Computed values

r²SCAN+rVV10 run on short-circuited Ag(001)/KNbO₃(001)/Ag(001) capacitor with a tetragonal P4mm film, 16 cation planes thick, ending in NbO2 below and KO above, fcc Ag strained to fit the film, abrupt single-domain model, polarized toward the top interface (remark: not checked against measurements; sensitive to the k-mesh; carriers spilled into the film in r2SCAN+rVV10, so barriers and fields reflect a pinned band edge, not the interface) finished: electric displacement field (D) at the film midplane = 47.6 μC/cm²
r²SCAN on HSE06 geometries run on anatase (titanium dioxide), N at the O position (NO), charge +2, spin 1/2, about Cs symmetry, nucleus: O with 1 N at 1.37 Å and 2 Ti at 1.96 to 2.09 Å, 1.37 Å from the atom with the most spin (remark: this charge is never the stable one) finished: nuclear quadrupole coupling constant of ¹⁷O = -10.1 MHz, local spin population from Voronoi analysis = 0.259 electrons
RPBE run on Ru at the (530)[001] Σ17 symmetric tilt GB in bcc Mo, one solute atom per 0.87 nm² (remark: only its sign in r2SCAN was checked against measurements) finished: Δ(2γ_int) per solute atom in the Rice-Wang model, solute at its most stable site on either fracture surface (negative = embrittling) = 0.07 eV
PBEsol ΔSCF on r²SCAN+rVV10 geometries run on amorphous InGaZnO4 with 6.9 OH per nm², C atom (in CH3; bonded to 3 H, and to Ga of the surface) of reacted GaMe3 (split into C2H6Ga (on O) and CH3 (on Ga)), coverage 0.86 per nm² (remark: its lab check passed, but had no case like this; one small patch, and a learned potential made the glass; the surface is metastable, as it has a lower form; other products may be lower) finished: C 1s binding energy (referenced to the vacuum level of the adsorbate-free surface, calibrated to one measured line) = 288.42 eV
ωB97M-V/SMD//B3LYP-D4 run on second transition state in the aqueous cleavage of the Si-O bond of Si(OH)3-OC2H5 (a cluster model of deposited SiO2) by F⁻, 3 further explicit waters, etchant at 1 mol/L, associative path; at this point: Si-O breaks and 2 H transfers finished: Wiberg bond index of the Si–O bond to the leaving group = 0.25, IAO-derived charge of the silicon center = 1.93 e, IAO charge on the leaving O = -0.63 e
binary-encounter-Bethe (BEB) theory on Hartree-Fock orbitals with an ωB97M-V threshold run on gaseous In(CH2tBu)Cl2, name: dichloro(neopentyl)indium (remark: not checked against measurements) finished: maximum total electron-impact ionization cross section = 22.3 Å², electron kinetic energy at the ionisation cross-section peak (E_peak) = 76 eV
r²SCAN+rVV10 run on initially bare Ge(100), with buckled dimers (p(2×2)), after adsorbing 1.6 O per nm², 1.28 nm² cell (remark: a rebuilt layer, which a real surface needn't reach) finished: back bonds broken per computational cell = 2
transition-state theory on r²SCAN+rVV10 run on N-adatom 2×2 surface of GaN(0001), covered with H, reaction Al(CH3)3(g) + H* → Al(CH3)2* + CH4(g) (exchange with a surface group; the molecule's C atom bonds to the surface group's H atom, and the rest of the molecule stays on the surface) at a surface N adatom, 1.05 nm² cell (remark: not checked against measurements; a lower path may exist) finished: lg(r/s⁻¹) per free surface site, gas → TS, 1 Torr, 700 °C = 0.9, lg(r/s⁻¹) per free surface site, gas → TS, 1 Torr, 900 °C = 0.9, lg(r/s⁻¹) per free surface site, gas → TS, 1 Torr, 1100 °C = 0.9, lg(k/s⁻¹), adsorbed state → TS, at 700 °C = 8.2, lg(k/s⁻¹), adsorbed state → TS, at 900 °C = 9.0, lg(k/s⁻¹), adsorbed state → TS, at 1100 °C = 9.6
rev-vdW-DF2 run on F in place of one N atom 4.3 Å below the TiN(100) surface (remark: this method missed its lab check on pure metals) finished: substitution energy (F taken from gaseous HF minus ½ H2, N returned to gaseous NH3 minus 3/2 H2) = 1.74 eV
CCSD(T)//ωB97X-D3(BJ) run on gaseous TiMeCl, name: chloro(methyl)titanium (remark: not checked against measurements; spin-contaminated) finished: vertical electron affinity = 0.91 eV
HSE06 on r²SCAN geometries run on amorphous In-Ga-Zn oxide (In:Ga:Zn = 1:3:2), Zn atom (bonded to 3 O and 1 H; to 3 O without the defect; 1.69 Å from the defect) at interstitial H (charge -1; as H on metal; nearest metals Zn at 1.7 Å, Zn at 1.7 Å, Zn at 2.4 Å, Zn at 3.1 Å and In at 3.1 Å) (remark: such values missed their lab check; a learned potential made the glass; usually not the lowest form at this charge; the sign means little, as η is near 1) finished: electric quadrupole interaction constant C_Q(⁶⁷Zn) = -15.6 MHz
LAK on r²SCAN geometries run on amorphous oxide with a metal composition of In:Ga:Zn = 2:1:2, O atom (bonded to 1 In and 3 Zn; 3.14 Å from the defect) at an O vacancy (charge 0; the missing O was bonded to 2 In and 2 Zn; nearest metals Zn at 1.8 Å, In at 1.9 Å, Zn at 2.2 Å, In at 2.5 Å and In at 2.9 Å) (remark: such values missed their lab check; a learned potential made the glass; it may ionize in a larger cell) finished: nuclear quadrupole coupling constant C_Q of ¹⁷O = -1.73 MHz
optB88-vdW//r²SCAN+rVV10 run on amine-functionalized monoclinic HfO₂(001) bearing 3.8 bridging NH₂ and 3.8 bridging OH groups per square nanometer, reaction SiMe3(NMe2) → SiMe3* + NMe2* (SiMe3(NMe2) = (dimethylamino)trimethylsilane), 1.06 nm² cell (remark: r2SCAN+rVV10 missed its lab check on barriers; the slab has a lower form) finished: ETS − EIS, with the adsorbed state as initial state (IS) = 1.10 eV, ETS relative to the separated reactants = 0.28 eV
DFT-r2SCAN run on amorphous oxide with a metal composition of In:Ga:Zn = 1:1:4, Zn atom (bonded to 4 O at 1.97 to 2.00 Å), defect-free, quenched sample 4 (remark: such values missed their lab check; a learned potential made the glass) finished: electric quadrupole interaction constant C_Q(⁶⁷Zn) = 22.6 MHz, asymmetry parameter η of the electric field gradient tensor = 0.78
rev-vdW-DF2//r²SCAN+rVV10 run on a-Si₃N₄ with an areal density of 4.3 per nm² for NH₂ and 4.3 per nm² for NH, reaction N-H* + Ru(tmm)(CO)3 → N-Ru(CO)3(tmm·H)* (Ru(tmm)(CO)3 = tricarbonyl(trimethylenemethane)ruthenium), 1.16 nm² cell (remark: r2SCAN+rVV10 missed its lab check on barriers; its edge-sharing tetrahedra may be unusually reactive; one patch of a glass that a learned potential made; the adsorbed and transition states count from slightly different forms of the surface; the reference surface relaxed to a lower form; the saddle may be that of another motion; the slab has a lower form) finished: ETS − EIS, with the adsorbed state as initial state (IS) = 0.97 eV
DFT-r2SCAN run on W substituting for Al at the Σ3 (112)[11̄0] symmetric tilt grain boundary in IrAl with the CsCl structure, substituting for Al 1.3 Å from the boundary plane, one solute atom per 0.88 nm² (remark: not checked against measurements) finished: impurity segregation energy with respect to a substitutional lattice site in bulk IrAl (negative if bound) = -0.95 eV
HSE06-D3(BJ)//r²SCAN+rVV10 run on wurtzite CoO(0001) with 5.7 bridging OH per nm² (a model of native cobalt oxide), reaction Ru(EtCp)2 → C14H17Ru* + H* (by C-H scission, and then H2O leaves to the gas; Ru(EtCp)2 = bis(ethylcyclopentadienyl)ruthenium) at a full inhibitor layer of aniline (bound by aniline + OH* → C6H6N* + H2O; 3.6 per nm²), less one molecule per cell,, 1.40 nm² cell (remark: not checked against measurements; other bonds change too; the reference layer relaxed to a lower form) finished: ΔEr for forming the adsorbed products from the non-interacting reactants = 0.48 eV, ΔE, separated reactants → separated products = 1.80 eV
DFT (LDA) run on polar o-ZrO₂ with 6.25% of the cations replaced by B and 1.56% of the O sites left vacant as compensation, stress-free, one quasi-random Zr30B2O63 cell, single domain, axis 1 the long one and 3 along the polarization as counted from fluorite (remark: not checked against measurements) finished: piezoelectric strain constant d33 = -1.1 pm/V, piezoelectric strain constant d31 = 0.3 pm/V, piezoelectric strain constant d32 = -3.2 pm/V, piezoelectric strain constant d15 = -0.7 pm/V, piezoelectric strain constant d24 = 10.1 pm/V, substrate-clamped piezoelectric response d33,f along c = -2.20 pm/V
r²SCAN-D4//ωB97X-D3(BJ) run on the gas-phase dissociative electron attachment e⁻ + GaMe(OSiMe3) → Ga(OSiMe3) + CH3⁻ (remark: not checked against measurements) finished: minimum energy thermochemically required for the reaction at 0 K = 0.93 eV
r²SCAN+rVV10 run on ZnO (wurtzite), Mg content 25% of cation sites, stress-free, one quasi-random Zn36Mg12O48 cell finished: mean Born effective charge of zinc at right angles to the c axis = 2.03 e, mean c-axis Born effective charge of Zn = 2.08 e, mean Born effective charge of magnesium at right angles to the c axis = 1.90 e, mean c-axis Born effective charge of Mg = 1.96 e, mean Born effective charge of oxygen at right angles to the c axis = -2.00 e, mean c-axis Born effective charge of O = -2.05 e
HSE06 + one-dimensional multiphonon theory run on α-aluminum oxide, interstitial Rh (Rhᵢ), net spin 0 μB at charge +3 and 1 μB at charge +2, in a metastable form at charge +2 (remark: from an extrapolated curve; other routes probably dominate; such values missed their lab check badly, and real capture can be far faster) finished: electron trapping cross-section at 300 K, direct multiphonon mechanism, trap charge +3 before capture = 2.9e-21 cm², electron trapping cross-section at 150 K, direct multiphonon mechanism, trap charge +3 before capture = 2.3e-21 cm², electron trapping cross-section at 450 K, direct multiphonon mechanism, trap charge +3 before capture = 1e-20 cm², Cn (300 K, direct multiphonon capture, defect charge q = +3 before capture) = 5.5e-14 cm³/s, local Arrhenius activation energy of the electron-capture cross-section σn at about 300 K, trap charge +3 before capture = 0.05 eV
rev-vdW-DF2 on r²SCAN+rVV10 geometries run on a-Si:H with 10 at.% H (H₁₂Si₁₀₈ model), reaction Si-H + HF → Si-F + H2 of one molecule with one Si-H bond, at one 1.49 Å bond picked for a low transition state, with the attacked Si bonded to H at 1.49, H at 1.49, Si at 2.30 and Si at 2.30 Å, and the leaving H to Si at 1.49 Å, the 1st of 2 such (remark: not checked against measurements; a learned potential made the glass; some cells of the glass have a lower form) finished: pre-reaction complex (PRC) formation energy from the free gas molecule and the empty glass host = -0.40 eV
ωB97M-V//ωB97X-D3(BJ) run on gas-phase dissociation Ti(OiPr)⁻ → Ti + OiPr⁻ (remark: not checked against measurements; a ground state's spin is unsure) finished: D(0 K) = 2.95 eV
scalar-relativistic Hartree-Fock run on pair of neutral O and As atoms in vacuum, lowest electronic state found, spin-unrestricted (remark: unlike r2SCAN's) finished: net number of unpaired electrons at 0.25 Å = 3, net number of unpaired electrons at 0.6 Å = 3
ωB97M-V//ωB97X-D3(BJ) run on gaseous Mo(CO)3(PH3), name: tricarbonyl(phosphine)molybdenum finished: ground-state multiplicity = 1
ωB97M-V//ωB97X-D3(BJ) run on the gas-phase dissociation TaF5(NMe3)⁺ (in loosely held pieces) → TaF5⁺ + NMe3 (remark: not checked against measurements) finished: D(0 K) = 5.94 eV
B2GP-PLYP-D3(BJ)//ωB97X-D3(BJ) run on the gas-phase ion-pair formation e⁻ + HfCl3(NMe2) → HfCl2(NMe2)⁺ + Cl⁻ + e⁻ (remark: not checked against measurements) finished: minimum energy thermochemically required for the reaction at 0 K = 8.58 eV
r²SCAN+rVV10//PBE0-D3(BJ) run on gas-phase reaction Ru(CH2CHCH2)2(cod) → RuH(CH2CHCH2)(cod) + CH2CCH2, cod: 1,5-cyclooctadiene (remark: not checked against measurements) finished: heat of reaction, ΔH, at 298 K = 228.2 kJ/mol
ωB97M-V//PBE0-D3(BJ) run on the gas-phase reaction P(OMe)3 + NH3 → P(NH2)(OMe)2 + MeOH (remark: not checked against measurements; the barrier from the reactants' complex may be much higher) finished: enthalpy of activation, ΔH‡, at T = 298 K for a single step, with separated reactants as the zero of enthalpy = 193.3 kJ/mol, Gibbs free energy of activation at 298 K and 1 bar (one step, relative to separated reactants) = 243 kJ/mol, Gibbs free energy of activation at 500 K and 1 bar (one step, relative to separated reactants) = 276 kJ/mol, Gibbs free energy of activation at 700 K and 1 bar (one step, relative to separated reactants) = 308 kJ/mol
ωB97M-V/SMD//B3LYP-D4 run on HF₂⁻-induced splitting of the Si–Si linkage in Si(SiH₃)F₂-SiH₃ (a molecular model of silicon) in water with NH₄⁺ present, 3 further explicit waters, etchant at 1 mol/L, its parts already together, associative path (remark: this method missed its lab check) finished: electronic energy change on forming the reactant complex from the isolated reactants = -37.6 kJ/mol, electronic energy change from the separated reactants to the first transition state (forming the Si-F bond) = -36.5 kJ/mol, first-intermediate (adduct) electronic energy relative to the free reactants = -54.2 kJ/mol, electronic energy of the bond-cleaved second intermediate (new substituent at the center) measured from the reactants at infinite separation = 3.3 kJ/mol, electronic energy of the third intermediate relative to the separated reactants (with the bond broken and a new group on the center) = -21.0 kJ/mol, electronic energy of the fourth transition state relative to the separated reactants (2 H transfers) = -21.1 kJ/mol
LC-ωPBE-D3(BJ)/SMD//B3LYP-D4 run on aqueous-phase reaction of In(OH)₂(OGa(OH)₂(H₂O))(H₂O) with HCl to give GaCl(OH)₂(H₂O) and In(OH)₃(H₂O), undissociated molecules at 1 mol/L in pure water, no explicit solvent (remark: checked against only a few measurements) finished: ΔG_rxn at 25 °C = -29.2 kJ/mol
B3LYP-D4/C-PCM with no outer waters run on [Cr(C₃H₄N₂)(OH)(H₂O)₄]2+ in water, octahedral, quartet, ligand bound by 1 ring N, protonated at ring N; ligand, in any protonation state: imidazole finished: highest vibrational wavenumber in the harmonic approximation = 3810 cm-1